Calculated properties

crystal	system	functional	remark	greatest force pulling the F back [eV/Å]	rise of the F at the greatest force [Å]	angle of its flight from the normal (as the F comes clear) [degrees]	kinetic energy of its lateral motion (as the F comes clear) [eV]	kinetic energy of the slab (as the F comes clear) [eV]	largest displacement in the slab (as the F comes clear) [Å]
initially bare cubic TaN(100), then modified (added F: 2.6 per nm²)	recoil ejection of F from the surface, kick along the outward normal to the F atom, which has 1 F-Ta bond to the surface and is outermost, 0.77 nm² cell at 0 K, one trajectory after a recoil of 6.326 eV	r2SCAN molecular dynamics	the fragment may still share charge with the slab where its flight was stopped	3.31	0.54	2	0.00	0.06	0.22
m-HfO2(-111) fluorinated to 18.3 F atoms/nm²	recoil ejection of F from the surface, kick along the outward normal to the F atom, which has 1 F-Hf bond to the surface and is outermost, 1.31 nm² cell at 0 K, one trajectory after a recoil of 7.656 eV	r2SCAN molecular dynamics	-	4.03	0.62	13	0.06	0.14	0.24